Calculated properties

formula, symmetry, case, functional, theoretical smallest direct gap [eV], experiment
rhombohedral YCuOS, #160, -, PBEsol, 1.026, -
rhombohedral BaTiO3, R3m, +3% shear strain between [0001] and [11-20], GW (G₀W₀@LDA), 4.705, "unstrained BaTiO3 (P4mm): smallest direct gap = 3.05 eV (298 K, optical absorption)"
trigonal AlGa₂BN₄, #156, -, HSE06@PBE, 4.303, -
monoclinic GaCuBr₄, #12, +0.5% uniaxial strain along [010], PBE+D3(BJ), 0.468, -
Mg2CdZn3O6, Cm, -2.25% uniaxial strain along [001], HSE06@PBE, 2.834, -
cubic PbHfSr₂O₆, #225, -, GW (G₀W₀@PBE), 3.731, -
monoclinic ordered Hf₀.₂₅Ti₀.₇₅O₂, #12, -, GFN1-xTB (tight binding), 1.408, -
tetragonal Ag₈O₃S, #111, -, PBEsol, 0.245, -
ordered HfS₁.₅Se₀.₅, -, isolated sheet, HSE06, 1.774, -
CaMgAsBr, Pmm2, -, PBEsol, 1.180, -
rhombohedral B₂AsP, #160, -, HSE06, 3.538, -
marcasite-type iron diphosphide, #58, -, PBE, 0.642, -
rhombohedral ordered In₀.₈Al₀.₂N, #160, -, r2SCAN, 0.312, -
Sn3Ge3N8, R-3m, +2.25% biaxial strain in the (0001) plane, GLLB-SC, 1.544, -
trigonal HgCdSSe, #156, -3% biaxial strain in the (0001) plane, B3LYP, 0.992, -
zincblende Si₀.₅Ge₀.₅, #216, -0.5% biaxial strain in the (001) plane, PBE, 1.343, -
rhombohedral WMg₂GeO₆, #146, -, PBE, 2.011, -
tetragonal Ti₂HfBa₃O₉, #99, -, PBEsol, 1.934, -
PbSrTi2O6, P-6m2, -, BLYP, 1.730, -
triclinic Pb₂BaAs₂O₈, #1, +2% biaxial strain in the (010) plane, PBE0@PBE, 5.654, -
orthorhombic Ti₂ZrSnO₈, #25, -, SCAN, 2.788, -
MoSe2, -, sheet, SCAN, 1.575, -
orthorhombic TiZrBa₂O₆, #25, +1.5% uniaxial strain along [001], AM05, 2.773, -
orthorhombic Hf₃GeO₈, #47, -, HSE06@PBE, 3.370, -